PBE predicts that MgPd2PtN3F3 (Pm) has a volume of 13.6 Å³/atom.
PBE+D3(BJ) gives an ultrathin sheet of ordered Cd0.5Zn0.5Cl2 (P2/m) (1 ML) an ionization energy of 7.83 eV.
PBE predicts that the point defect Ge_Ir (q = 0) in IrPd2NiGe2 (P-4m2) (periodic cell with 24 atoms) (remark: doubtful: the average over energy may be far from the value at the Fermi level itself, and can even change the other way) has a density of states within about 0.4 eV of the Fermi level of 0.342 states/eV per atom.
AM05 predicts that N substituting for O (site 1 of 3) in CaFeSi2O6 (C2/c) (8.33% N) has a net spin moment of the cell of 9 μB and a largest spin moment on one atom of 3.832 μB.
r²SCAN predicts that a (110)-oriented LiMg2Ga surface (Fm-3m) (6.9 Å thick film) (remark: doubtful: it includes the strain energy of another functional's geometry) has a surface energy of 0.69 J/m2.
PBEsol predicts that a (110)-oriented Co surface (Fm-3m) (7.4 Å thick film) has a work function of 4.48 eV. Measurements on Co (fcc, Fm-3m) find a work function of 5 eV.
PBE predicts that In2CS (R3m) has a lattice constant a of 3.849 Å, a lattice constant c of 20.16 Å, a density of 5.272 g/cm³, a mean distance to the nearest neighbour of 2.298 Å and a shortest distance between two atoms of 2.177 Å.
r²SCAN predicts that SrPbHf2Si6O18 (P312) has a mean electron effective mass of 1.57 m_e.
PET-OMAD-S (machine-learned potential) predicts that the point defect Li_Ag in AgMg2GaS4 (Pmn21) (sublattice concentration 1/4) has a substitution energy of -2.04 eV.
LDA predicts that a (111)-oriented PtS2 surface (Pa-3) (10.1 Å thick film) (remark: doubtful: it includes the strain energy of another functional's geometry) has a surface energy of 0.63 J/m2.
PW91 gives the (010) surface of BaCoMnGe2 (Fdd2) (5.3 Å film) a net magnetic moment of 0.80 μB/atom.
r²SCAN gives the point defect Vac_Ir (q = 0) in Nb3Ir (Pm-3n) (32-atom supercell, Ir-rich conditions) a formation energy of 5.64 eV.